With B3LYP-D4/C-PCM with 12 explicit outer waters, we obtain for [Hf(C6H4NO2)(OH)(H2O)5]²⁺ in aqueous solution (dodecahedral, singlet, ligand bound by 1 carboxyl O and 1 ring N; ligand, in any protonation state: picolinate) a mean coordination bond length ⟨Hf–O(carboxyl)⟩ of 2.145 Å, an average distance between Hf and the coordinating ring N of the ligand of 2.457 Å, a mean Hf–OH bond distance of 2.055 Å, a Hf–water bond distance (avg.) of 2.260 Å, a number of H-bonds donated to outer-shell waters of 9 and a number of H-bonds accepted by the solute from the outer waters of 3.